{"formula": "MgLaIrGe2", "sg": "I-4m2", "case": "(100) slab, thickness t = 12.5 Å", "xc": "r2SCAN+SOC", "remark": "doubtful: it includes the strain energy of another functional's geometry", "surface energy [J/m2]": 1.32}